Computed values

amorphous Ti0.6P0.4O2.2 on GaN by DFT-r2SCAN (remark: a learned potential made the glass) => insulator density 2.46 g/cm³, insulator's optical permittivity 3.13
a-AlBO3 on GaN by DFT-r2SCAN (remark: a learned potential made the glass) => insulator density 2.27 g/cm³, insulator's optical permittivity 2.31
a-Al0.6Y0.4O0.91N0.39 on 4H-SiC by DFT-r2SCAN (remark: a learned potential made the glass) => insulator density 3.91 g/cm³, insulator's optical permittivity 3.73
a-Si0.7Al0.3O1.85 on 4H-SiC by DFT-r2SCAN (remark: a learned potential made the glass) => insulator density 2.29 g/cm³, insulator's optical permittivity 2.20
a-BPO4 on GaN by DFT-r2SCAN (remark: a learned potential made the glass) => insulator density 1.81 g/cm³, insulator's optical permittivity 1.94
amorphous Si0.9Sr0.1O1.9 on GaN by DFT-r2SCAN (remark: a learned potential made the glass) => insulator density 2.48 g/cm³, insulator's optical permittivity 2.23
amorphous AlPO4 on 4H-SiC by DFT-r2SCAN (remark: a learned potential made the glass) => insulator density 2.14 g/cm³, insulator's optical permittivity 2.07
a-Si0.6Y0.4O1.1N0.47 on 4H-SiC by DFT-r2SCAN (remark: a learned potential made the glass) => insulator density 3.66 g/cm³, insulator's optical permittivity 3.36
amorphous Si0.6Al0.4O1.54N0.17 on GaN by DFT-r2SCAN (remark: a learned potential made the glass) => insulator density 2.42 g/cm³, insulator's optical permittivity 2.40
a-Lu0.6P0.4O1.16N0.5 on 4H-SiC by DFT-r2SCAN (remark: a learned potential made the glass) => insulator density 6.40 g/cm³, insulator's optical permittivity 3.35
a-Al0.5Zn0.5O0.76N0.33 on GaN by DFT-r2SCAN (remark: a learned potential made the glass) => insulator density 3.73 g/cm³, insulator's optical permittivity 3.44